DFT results

Task: estimate the harmonic transition-state theory on rev-vdW-DF2 result for the reaction Cu(acac)2* → Cu(acac)* + acac* on Al/Cu-terminated η2-CuAl(001) (axes b < c < a) (acac: acetylacetonate) (remark: this method missed its lab check on barriers; it probably has a faster way to split).
Answer: 200 °C forward rate constant, log10(k/s⁻¹) 9.5, 300 °C forward rate constant, log10(k/s⁻¹) 10.1, 400 °C forward rate constant, log10(k/s⁻¹) 10.6, log10 of the site-normalized backward rate constant in s⁻¹ at unit coverages, 300 °C 2.1 and log10 of the fraction of gas-phase collisions with the surface that lead to reaction at 300 °C 0.0

Q: What does harmonic transition-state theory on rev-vdW-DF2 give for the step in which adsorbed TiF₄ and adsorbed SiH₃ react to give adsorbed TiF₃ and adsorbed SiH₃F on Si/Ti-terminated Ti₅Si₃(0001) (remark: this method missed its lab check on barriers; the program warned about an electronic state; only an estimate, as no saddle converged)?
A: The log10 of the forward rate coefficient in s⁻¹ per surface site at 200 °C, for unit coverages of the reactants is 4.4, the log10 of the forward rate coefficient in s⁻¹ per surface site at 300 °C, for unit coverages of the reactants is 6.0, the log10 of the forward rate coefficient in s⁻¹ per surface site at 400 °C, for unit coverages of the reactants is 7.0 and the log10 of the site-normalized backward rate constant in s⁻¹ at unit coverages, 300 °C is 4.6.

Task: estimate the RPBE on r²SCAN geometries result for dissolved Mg in dimolybdenum carbide (space group Pbcn) (element-rich limits at μ_i = μ_i(pure element) or where a vacancy formation energy reaches zero, other compounds neglected) (remark: not checked against measurements).
Answer: equilibrium E_a for interstitial diffusion from the ground-state site, Mo-rich 5.71 eV and equilibrium E_a for interstitial diffusion from the ground-state site, C-rich 5.98 eV

Task: estimate the r²SCAN+rVV10 result for the reaction O-Zr(NEtMe)3* + H2O → O-Zr(NEtMe)2(OH)* + HNEtMe (co-reactant's ligand exchange; following O-H* + Zr(NEtMe)4 → O-Zr(NEtMe)3* + HNEtMe; the grafted Zr is bonded to one O and two OH of the surface) on hydroxylated Al₂O₃(0001) of the α phase, with 15.3 bridging OH groups per nm² (calculated in a cell of 1.37 square nanometers) (remark: this method missed its lab check on barriers; a lower path may exist; the saddle covers only part of the step).
Answer: transition-state energy above the adsorbed reactants 0.48 eV, ΔE‡ relative to separated reactants -0.21 eV and reverse barrier from the adsorbed products 0.57 eV

Q: What does harmonic transition-state theory on RPBE//rev-vdW-DF2 give for loss of one N atom from adsorbed CHCHN to the surface, forming C₂H₂* and N*, on Al-terminated NiAl(100) (remark: a much lower path may exist)?
A: The 200 °C forward rate constant, log10(k/s⁻¹) is -6.4, the 300 °C forward rate constant, log10(k/s⁻¹) is -3.0, the 400 °C forward rate constant, log10(k/s⁻¹) is -0.6 and the log10 of the site-normalized backward rate constant in s⁻¹ at unit coverages, 300 °C is -5.1.

Task: estimate the HISS result for the Mo_Si defect near the amorphous SiO₂/1L MoS₂ interface (4.2 Å into the amorphous SiO2 from interface 2, at a site bonded to 4 O, Fermi level at the VBM of monolayer MoS2, against bcc Mo and Si) (remark: one site in one model; a hybrid's energy for a metal is a doubtful reference; not checked against measurements).
Answer: formation energy for a defect charge of +1 4.17 eV and formation energy for a defect charge of 0 4.50 eV

Q: What does r²SCAN+rVV10 on rev-vdW-DF2 geometries give for an ordered monolayer of the thiol C6H5F9S (R-SH → RS* + ½ H2, R = 1H,1H,2H,2H-perfluorohexyl) on bare Co(0001) substrate (remark: this kind of calculation missed its lab check)?
A: The energetically most favorable coverage on a per-molecule basis (out of 2.72, 3.17 and 3.81) is 3.81 molecules/nm².

Task: estimate the r²SCAN on r²SCAN+rVV10 geometries result for the reaction Si-O + HBr → Si-Br + H-O of one molecule with one Si-O bond in La₂Si₂O₇ (amorphous) (lowest value found among bonds of this type) (remark: the same calculation in r2SCAN+rVV10 missed its lab check on reaction energies; a learned potential made the glass; the search is unsure in glasses with a metal).
Answer: overall reaction energy from the free gas molecule and guest-free glass to the product (negative if downhill) -0.15 eV

Task: estimate the HSE06 on r²SCAN geometries result for an O atom (bonded to 3 Ga; 2.99 Å from the defect) at an O vacancy (charge 0; the missing O was bonded to 2 Ga and 1 Zn; nearest metals Ga at 1.5 Å, Ga at 1.6 Å, Zn at 2.4 Å, Zn at 3.1 Å and Ga at 3.2 Å) in amorphous Ga-Zn oxide (Ga:Zn = 2:1) (remark: such values missed their lab check; a learned potential made the glass).
Answer: ¹⁷O quadrupole coupling C_Q (eQV_zz/h) 4.70 MHz

Task: estimate the optB86b-vdW result for an AbbA BaC-stacked antiparallel heterobilayer of MgCl₂ on GaS (registry given bottom first, anions in caps, strained to a shared lattice constant a) (remark: not checked against measurements).
Answer: E_v vs. top-surface vacuum level -6.279 eV and E_C − E_vac,top -3.805 eV

Task: estimate the r²SCAN result for GaSb (F-43m) with Si on 3.12% of the Ga sites (5.5×10²⁰ cm⁻³) (periodic array of neutral dopants, at the undoped r2SCAN+rVV10 lattice, no spin-orbit coupling) (remark: the same calculation in HSE06 missed its lab check; the sampled k-points may miss some valleys).
Answer: Fermi energy referenced to the VBM 0.987 eV, blue shift of the absorption edge 0.529 eV, optical m* for n-type carriers 0.174 m_0 and Drude plasma frequency 2.08 eV

Task: estimate the r²SCAN result for an extra Pt atom in amorphous Si2N2O (charge 0, mean over cells) (remark: not checked against measurements; a learned potential made the glass; the guest binds to a flaw of the glass in some cells).
Answer: migration energy barrier to a distance of 10 Å, referenced to the lowest site 3.13 eV

Q: What does r²SCAN give for Ge:Zn (Fd-3m, 3.12 at.% substitutional, N_Zn = 1.4×10²¹ cm⁻³) (periodic neutral impurities, r2SCAN lattice of the undoped host, spin-orbit coupling neglected, conduction band minimum taken at the L point) (remark: the same calculation in HSE06 missed its lab check; the band edge that is followed isn't the host's outermost in this method)?
A: The computed energy gap change due to doping, between the band edges of host character is -0.145 eV.

Task: estimate the r²SCAN ΔSCF on r²SCAN+rVV10 geometries result for a Mo atom (in MoO2; bonded to 2 O, and to 3 O of the surface) of the adsorbed product of the step O-H* + O-MoO2Cl* → (O)2MoO2* + HCl (earlier: MoO2Cl2 binds at O-H and loses Cl as HCl) on OH-terminated m-HfO₂(-111) (terminal OH: 2.3 nm⁻², bridging OH: 2.3 nm⁻²) (areal coverage of 0.76 per square nanometer) (remark: not checked against measurements; the product may have lower forms; less sure for a transition metal in a compound).
Answer: Mo 3d5/2 binding energy minus that of Mo coordinated by 2 O and 2 Cl in gas-phase MoO₂Cl₂ -2.61 eV, Mo 3d5/2 core-level shift excluding final-state screening (vs. Mo coordinated to 2 O and 2 Cl in MoO₂Cl₂ gas) -1.20 eV and electronic relaxation component of the Mo 3d5/2 core-electron binding energy (CEBE) shift from Mo coordinated by 2 O and 2 Cl in gas-phase MoO₂Cl₂ -1.41 eV

Q: What does optB88-vdW//rev-vdW-DF2 give for CH₃CHOH adsorbed on the MeCp-precovered Rh(111) surface (1.9 MeCp/nm²) (1.57 nm² of surface per periodic cell) (remark: the same calculation in rev-vdW-DF2 missed its lab check on clean surfaces)?
A: The formation energy taking CH₄(g), H₂O(g) and H₂(g) as reference states is 1.34 eV.

Task: estimate the r²SCAN result for an O atom (bonded to 2 Ga and 1 Zn; 2.57 Å from the defect) at an O vacancy with one H 4.0 Å away (charge -1; as H on metal; the missing O was bonded to 2 Ga and 2 Zn; the metals nearest to the vacant site are Ga at 1.3 Å, Zn at 1.8 Å, Zn at 2.1 Å, Zn at 3.2 Å and Zn at 3.4 Å) in amorphous Ga-Zn oxide (Ga:Zn = 1:1) (remark: not checked against measurements; a learned potential made the glass; metals trap two of the electrons; without the cell's charged background, about 0.2 eV higher per unit of positive charge; with the core hole its sign may differ).
Answer: O 1s binding energy shift in the initial-state approximation, relative to the O mean in the pristine film -0.36 eV and O 1s BE shift (initial state only, same atom, defective minus pristine) -0.08 eV

Q: What does RPBE//r²SCAN+rVV10 give for the reaction NH2(surface) + 1/2 Br2(g) → Br(surface) + 1/2 N2(g) + H2(g) on AlN(10-10), with one NH2 on each top Al and one H on each top N, after replacing 1.1 NH2 per nm² by Br (0.93 nm² cell) (remark: not checked against measurements)?
A: The avg. reaction energy, zero to current coverage is -0.53 eV.

Q: What does LAK on r²SCAN geometries give for a Zn atom (bonded to 4 O; 3.14 Å from the defect) at an O vacancy holding one H (charge +1; as H on metal; the missing O was bonded to 1 Ga and 3 Zn; nearest metals Zn at 1.8 Å, Zn at 2.0 Å, Zn at 2.3 Å, Ga at 2.9 Å and Zn at 3.4 Å) in amorphous In-Ga-Zn oxide (In:Ga:Zn = 2:1:3) (remark: such values missed their lab check; a learned potential made the glass)?
A: The ⁶⁷Zn quadrupolar coupling constant C_Q is 16.4 MHz.

Q: What does ωB97X-D3(BJ) give for the gas-phase abstraction RuCl2(CO)3 + CH3 → RuCl(CO)3 + CH3Cl?
A: The Hirshfeld partial charge on the Ru atom of the first product is 0.29 e, the length of the new carbon–chlorine bond in the second reaction product is 1.77 Å, the Mayer bond index for the C-Cl bond formed in the second product is 0.97 and the Hirshfeld charge at the C center of the second product is -0.08 e.

Q: What does optB88-vdW//rev-vdW-DF2 give for MoOF4 adsorbed on Mo(110) precovered with 10.7 O per nm² (1.12 nm² cell) (remark: the same calculation in rev-vdW-DF2 missed its lab check on clean surfaces; the layer rearranges into a higher form than its reference, and a lower one may exist; an adsorbed state may be short-lived; the layer has a lower arrangement that the search missed)?
A: The energy of adsorption (negative = exothermic) is -1.65 eV.

Task: estimate the ωB97M-V/C-PCM//B3LYP-D4 with no outer waters and a literature proton hydration energy result for the aqueous half-reaction [Cu(C6H6NO6)(H2O)2]⁻ + e⁻ ⇌ [Cu(C6H6NO6)(H2O)]²⁻ + H2O (ligand, in any protonation state: nitrilotriacetate) (remark: the same calculation in ωB97M-V/SMD missed its lab check).
Answer: standard reduction potential vs. SHE -0.36 V

Q: What does LDA on r²SCAN+rVV10 geometries give for a polar o-phase (Pca21) Hf₀.₅Zr₀.₅O₂ (001) film with 6 layers of metal ions and vacuum on both sides (P ∥ c, alternating Hf/Zr planes, 1×2 cell, 1 OH⁻ (+ face) and 1 H⁺ (− face) adsorbed per 53 Å²) (remark: not checked against measurements; includes the effect of the field from its faces' net charge; rough, as the bare film leaves this phase)?
A: The reaction energy relative to the bare film per pair of charges added to the surfaces, with uptake of H₂O (negative if favorable) is -0.677 eV.

Q: What does r²SCAN give for Al substituting for Si at the (101) twin boundary in C54 TiSi2 (1.24 solute atoms per nm², with a the shortest axis and c the longest) (remark: not checked against measurements)?
A: The most-stable-site segregation energy, bulk TiSi₂ same-site reference, negative when bound is -0.29 eV.

Task: estimate the HSE06 result for the Ga-Ta pair (Ga_Zr–Ta_Zr) in baddeleyite (zirconia) (charge +1, spin 1/2, about C1 symmetry, nucleus: Ta with 7 O at 1.95 to 2.26 Å, part of the defect, 4.1 Å from the atom with the most spin) (remark: a lower, rearranged state exists).
Answer: N↑ − N↓ in the atom's Voronoi cell 0.000 electrons